* As4Zr7 (space group #12), r2SCAN-relaxed structure, b < c < a: r²SCAN + Boltzmann transport with a constant mean free path (remark: this method missed its lab check; the bands' parts of the mean Hall coefficient nearly cancel, so unequal scattering could change even its sign; so anisotropic that a polycrystal's value can lie far from the mean) Hall carrier density at 295 K from the absolute value of the average Hall coefficient 4.30 ×10²² cm⁻³, Hall-effect mobility at 295 K per nm of carrier mean free path 0.509 cm2/V·s
* NaTl (space group P63/mmc), r2SCAN structure: HSE06 + Boltzmann transport with a constant mean free path (remark: the same calculation in r2SCAN missed its lab check; so anisotropic that a polycrystal's value can lie far from the mean) Hall carrier density at 295 K from the absolute value of the average Hall coefficient 0.0925 ×10²² cm⁻³, Hall-effect mobility at 295 K per nm of carrier mean free path 12.5 cm2/V·s
* Bi2Pt3Se2 (space group #199), DFT-r2SCAN optimised crystal structure: r²SCAN + Boltzmann transport with a constant mean free path (remark: this method missed its lab check; the bands' parts of the mean Hall coefficient nearly cancel, so unequal scattering could change even its sign) Hall carrier density at 295 K from the absolute value of the average Hall coefficient 3.13 ×10²² cm⁻³, Hall-effect mobility at 295 K per nm of carrier mean free path 0.612 cm2/V·s
* Hf3Ni7 (space group #2), r2SCAN-relaxed structure, a < b < c: HSE06 + Boltzmann transport with a constant mean free path (remark: the same calculation in r2SCAN missed its lab check) Hall carrier density at 295 K from the absolute value of the average Hall coefficient 5.53 ×10²² cm⁻³, Hall-effect mobility at 295 K per nm of carrier mean free path 0.504 cm2/V·s
* B11 AgZr (space group #129), DFT-r2SCAN optimised crystal structure: r²SCAN + Boltzmann transport with a constant mean free path (remark: this method missed its lab check) Hall carrier density at 295 K from the absolute value of the average Hall coefficient 6.67 ×10²² cm⁻³, Hall-effect mobility at 295 K per nm of carrier mean free path 0.702 cm2/V·s
* AgLaMg (space group #189), DFT-r2SCAN optimised crystal structure: LAK + Boltzmann transport with a constant mean free path (remark: the same calculation in r2SCAN missed its lab check) Hall carrier density at 295 K from the absolute value of the average Hall coefficient 3.39 ×10²² cm⁻³, Hall-effect mobility at 295 K per nm of carrier mean free path 1.11 cm2/V·s
* Li2Pt (space group #191), DFT-r2SCAN optimised crystal structure: LAK + Boltzmann transport with a constant mean free path (remark: the same calculation in r2SCAN missed its lab check; the lattice has imaginary phonons at 295 K in one or more functionals; so anisotropic that a polycrystal's value can lie far from the mean) Hall carrier density at 295 K from the absolute value of the average Hall coefficient 2.21 ×10²² cm⁻³, Hall-effect mobility at 295 K per nm of carrier mean free path 2.09 cm2/V·s
* CaGe2Ni (space group #63), r2SCAN-optimized geometry with lattice parameters c < a < b: LAK + Boltzmann transport with a constant mean free path (remark: the same calculation in r2SCAN missed its lab check) Hall carrier density at 295 K from the absolute value of the average Hall coefficient 4.27 ×10²² cm⁻³, Hall-effect mobility at 295 K per nm of carrier mean free path 1.05 cm2/V·s
* CuHf2Si4 (space group #63), r2SCAN-optimized geometry with lattice parameters c < a < b: PBEsol + Boltzmann transport with a constant mean free path (remark: the same calculation in r2SCAN missed its lab check; so anisotropic that a polycrystal's value can lie far from the mean) Hall carrier density at 295 K from the absolute value of the average Hall coefficient 1.08 ×10²² cm⁻³, Hall-effect mobility at 295 K per nm of carrier mean free path 2.50 cm2/V·s
* RhGa3 (space group Cmcm), r2SCAN structure, axes a < c < b: r²SCAN + Boltzmann transport with a constant mean free path (remark: this method missed its lab check) Hall carrier density at 295 K from the absolute value of the average Hall coefficient 2.73 ×10²² cm⁻³, Hall-effect mobility at 295 K per nm of carrier mean free path 1.43 cm2/V·s
* CaCuIn2 (space group #63), r2SCAN cell and atomic positions, with b > c > a: r²SCAN+SOC + Boltzmann transport with a constant mean free path (remark: the same calculation in r2SCAN missed its lab check) Hall carrier density at 295 K from the absolute value of the average Hall coefficient 9.17 ×10²² cm⁻³, Hall-effect mobility at 295 K per nm of carrier mean free path 0.345 cm2/V·s
* lutetium monosilicide (space group #63), r2SCAN-optimized geometry with lattice parameters c < a < b: r²SCAN + Boltzmann transport with a constant mean free path (remark: this method missed its lab check; so anisotropic that a polycrystal's value can lie far from the mean) Hall carrier density at 295 K from the absolute value of the average Hall coefficient 10.4 ×10²² cm⁻³, Hall-effect mobility at 295 K per nm of carrier mean free path 0.374 cm2/V·s
* B2GaRh5Sc2 (space group #127), DFT-r2SCAN optimised crystal structure: r²SCAN+SOC + Boltzmann transport with a constant mean free path (remark: the same calculation in r2SCAN missed its lab check; so anisotropic that a polycrystal's value can lie far from the mean) Hall carrier density at 295 K from the absolute value of the average Hall coefficient 0.474 ×10²² cm⁻³, Hall-effect mobility at 295 K per nm of carrier mean free path 4.48 cm2/V·s
* CdZr (space group #129), DFT-r2SCAN optimised crystal structure: LAK + Boltzmann transport with a constant mean free path (remark: the same calculation in r2SCAN missed its lab check) Hall carrier density at 295 K from the absolute value of the average Hall coefficient 2.34 ×10²² cm⁻³, Hall-effect mobility at 295 K per nm of carrier mean free path 1.98 cm2/V·s
* platinum digermanide (space group #58), r2SCAN-optimized geometry with lattice parameters c < a < b: LAK + Boltzmann transport with a constant mean free path (remark: the same calculation in r2SCAN missed its lab check) Hall carrier density at 295 K from the absolute value of the average Hall coefficient 1.10 ×10²² cm⁻³, Hall-effect mobility at 295 K per nm of carrier mean free path 3.22 cm2/V·s
* half-Heusler MgAuSn (space group F-43m), r2SCAN structure: HSE06 + Boltzmann transport with a constant mean free path (remark: the same calculation in r2SCAN missed its lab check) Hall carrier density at 295 K from the absolute value of the average Hall coefficient 2.80 ×10²² cm⁻³, Hall-effect mobility at 295 K per nm of carrier mean free path 1.87 cm2/V·s
* LaPt5 (space group #191), DFT-r2SCAN optimised crystal structure: r²SCAN+SOC + Boltzmann transport with a constant mean free path (remark: the same calculation in r2SCAN missed its lab check; so anisotropic that a polycrystal's value can lie far from the mean) Hall carrier density at 295 K from the absolute value of the average Hall coefficient 2.11 ×10²² cm⁻³, Hall-effect mobility at 295 K per nm of carrier mean free path 2.29 cm2/V·s
* Ba (space group Fm-3m), r2SCAN structure: PBEsol + Boltzmann transport with a constant mean free path (remark: the same calculation in r2SCAN missed its lab check; the lattice has imaginary phonons at 295 K in one or more functionals) Hall carrier density at 295 K from the absolute value of the average Hall coefficient 0.437 ×10²² cm⁻³, Hall-effect mobility at 295 K per nm of carrier mean free path 4.84 cm2/V·s
* Y3Ni4B4C3 (space group I4/mmm), r2SCAN structure: LAK + Boltzmann transport with a constant mean free path (remark: the same calculation in r2SCAN missed its lab check) Hall carrier density at 295 K from the absolute value of the average Hall coefficient 0.890 ×10²² cm⁻³, Hall-effect mobility at 295 K per nm of carrier mean free path 3.26 cm2/V·s
* antiperovskite CTlY3, DFT-r2SCAN optimised crystal structure: r²SCAN+SOC + Boltzmann transport with a constant mean free path (remark: the same calculation in r2SCAN missed its lab check; its Fermi surface is small, so slight doping could change this greatly) Hall carrier density at 295 K from the absolute value of the average Hall coefficient 0.0358 ×10²² cm⁻³, Hall-effect mobility at 295 K per nm of carrier mean free path 3.15 cm2/V·s
* SrSn4 (space group Cmcm), r2SCAN structure, axes a < c < b: HSE06 + Boltzmann transport with a constant mean free path (remark: the same calculation in r2SCAN missed its lab check) Hall carrier density at 295 K from the absolute value of the average Hall coefficient 10.5 ×10²² cm⁻³, Hall-effect mobility at 295 K per nm of carrier mean free path 0.410 cm2/V·s
* Hf2Zn (space group #139), DFT-r2SCAN optimised crystal structure: LAK + Boltzmann transport with a constant mean free path (remark: the same calculation in r2SCAN missed its lab check) Hall carrier density at 295 K from the absolute value of the average Hall coefficient 2.98 ×10²² cm⁻³, Hall-effect mobility at 295 K per nm of carrier mean free path 1.60 cm2/V·s
* Au5Ca (space group #216), DFT-r2SCAN optimised crystal structure: LAK + Boltzmann transport with a constant mean free path (remark: the same calculation in r2SCAN missed its lab check) Hall carrier density at 295 K from the absolute value of the average Hall coefficient 7.82 ×10²² cm⁻³, Hall-effect mobility at 295 K per nm of carrier mean free path 0.397 cm2/V·s
* As2BaPd2 (space group #139), DFT-r2SCAN optimised crystal structure: r²SCAN+SOC + Boltzmann transport with a constant mean free path (remark: the same calculation in r2SCAN missed its lab check; so anisotropic that a polycrystal's value can lie far from the mean) Hall carrier density at 295 K from the absolute value of the average Hall coefficient 5.38 ×10²² cm⁻³, Hall-effect mobility at 295 K per nm of carrier mean free path 0.572 cm2/V·s
* L10 AuCu, DFT-r2SCAN optimised crystal structure: LAK + Boltzmann transport with a constant mean free path (remark: the same calculation in r2SCAN missed its lab check; the lattice has imaginary phonons at 295 K in one or more functionals) Hall carrier density at 295 K from the absolute value of the average Hall coefficient 10.6 ×10²² cm⁻³, Hall-effect mobility at 295 K per nm of carrier mean free path 0.752 cm2/V·s
* RbTe6 (space group #15), at the r2SCAN equilibrium geometry, lattice constants ordered b < a < c: r²SCAN + Boltzmann transport with a constant mean free path (remark: this method missed its lab check; without dispersion, so weakly bound layers or chains may lie too far apart; so anisotropic that a polycrystal's value can lie far from the mean; numerically unsure, as it hardly conducts in one direction) Hall carrier density at 295 K from the absolute value of the average Hall coefficient 0.0923 ×10²² cm⁻³
* CaCdPd (space group #62), at the r2SCAN equilibrium geometry, lattice constants ordered b < a < c: PBEsol + Boltzmann transport with a constant mean free path (remark: the same calculation in r2SCAN missed its lab check) Hall carrier density at 295 K from the absolute value of the average Hall coefficient 4.12 ×10²² cm⁻³, Hall-effect mobility at 295 K per nm of carrier mean free path 0.970 cm2/V·s
* Hf4NiP (space group #124), DFT-r2SCAN optimised crystal structure: PBEsol + Boltzmann transport with a constant mean free path (remark: the same calculation in r2SCAN missed its lab check) Hall carrier density at 295 K from the absolute value of the average Hall coefficient 4.90 ×10²² cm⁻³, Hall-effect mobility at 295 K per nm of carrier mean free path 0.737 cm2/V·s
* NRe2 (space group #194), DFT-r2SCAN optimised crystal structure: PBEsol + Boltzmann transport with a constant mean free path (remark: the same calculation in r2SCAN missed its lab check) Hall carrier density at 295 K from the absolute value of the average Hall coefficient 8.79 ×10²² cm⁻³, Hall-effect mobility at 295 K per nm of carrier mean free path 0.695 cm2/V·s
* C49 hafnium digermanide, r2SCAN-optimized geometry with lattice parameters c < a < b: LAK + Boltzmann transport with a constant mean free path (remark: the same calculation in r2SCAN missed its lab check; so anisotropic that a polycrystal's value can lie far from the mean) Hall carrier density at 295 K from the absolute value of the average Hall coefficient 0.302 ×10²² cm⁻³, Hall-effect mobility at 295 K per nm of carrier mean free path 9.63 cm2/V·s
* Au4In6Rb (space group #187), DFT-r2SCAN optimised crystal structure: r²SCAN + Boltzmann transport with a constant mean free path (remark: this method missed its lab check) Hall carrier density at 295 K from the absolute value of the average Hall coefficient 1.59 ×10²² cm⁻³, Hall-effect mobility at 295 K per nm of carrier mean free path 2.24 cm2/V·s
* CdPPt5 (space group #123), DFT-r2SCAN optimised crystal structure: r²SCAN+SOC + Boltzmann transport with a constant mean free path (remark: the same calculation in r2SCAN missed its lab check) Hall carrier density at 295 K from the absolute value of the average Hall coefficient 1.29 ×10²² cm⁻³, Hall-effect mobility at 295 K per nm of carrier mean free path 2.79 cm2/V·s